DFT results

Within AM05, a neutral F vacancy defect (site 1 of 3) in CsSnF3 (cesium trifluorostannate) (Pnma, orthorhombic) (40-atom cell) is found to have a net spin moment of the cell of 1 μB and a largest spin moment on one atom of 0.286 μB.
A W atom occupying a Ti lattice site in LiNbO3-type magnesium titanium trioxide (R3c, rhombohedral) (1 in 8) was studied in LDA+U, where its net spin moment of the cell equals 2 μB and its largest spin moment on one atom equals 1.053 μB.